Calculated properties

We ran LAK ΔSCF on r2SCAN geometries on the nearest metal to an H on metal at an O vacancy holding one H (charge -1; with two electrons trapped on metals) in amorphous In-Ga oxide (In:Ga = 1:1) (remark: not checked against measurements; a learned potential made the glass; some sites may ionize in a larger cell; some sites aren't minima in HSE06; some sites include a lasting rearrangement of the glass; most sites are probably less stable than at charge +1) and found that its 1σ spread of the Ga 2p core-level binding-energy shift over 18 sites where that atom is Ga is 0.33 eV. When the nearest metal to an H on metal at an O vacancy holding one H (charge +1) in non-crystalline In–Ga–Zn oxide with [In]:[Ga]:[Zn] = 1:1:2 is calculated with LAK ΔSCF on r2SCAN geometries (remark: not checked against measurements; a learned potential made the glass; some sites include a lasting rearrangement of the glass), the 1σ spread of the Ga 2p core-level binding-energy shift over 9 sites where that atom is Ga is 0.17 eV and the 1σ spread of the Zn 2p core-level binding-energy shift over 12 sites where that atom is Zn is 0.24 eV. We ran HSE06 ΔSCF on r2SCAN geometries on a metal with a share of the trapped electrons at interstitial H (charge -1; with two electrons trapped on metals) in amorphous In-Ga-Zn oxide (In:Ga:Zn = 3:2:1) (remark: not checked against measurements; a learned potential made the glass; most sites may ionize in a larger cell; some sites aren't minima in HSE06; some sites include a lasting rearrangement of the glass; most sites are probably less stable than at charge +1) and found that its 1σ spread of the Ga 2p core-level binding-energy shift over 5 sites where that atom is Ga is 0.45 eV. When a metal with a share of the trapped electrons at an O vacancy holding one H (charge -1; with two electrons trapped on metals) in a-Ga-Zn-O (cation ratio Ga:Zn = 2:1) is calculated with LAK ΔSCF on r2SCAN geometries (remark: not checked against measurements; a learned potential made the glass; some sites may ionize in a larger cell; some sites include a lasting rearrangement of the glass), the 1σ spread of the Ga 2p core-level binding-energy shift over 40 sites where that atom is Ga is 0.25 eV and the 1σ spread of the Zn 2p core-level binding-energy shift over 11 sites where that atom is Zn is 0.34 eV.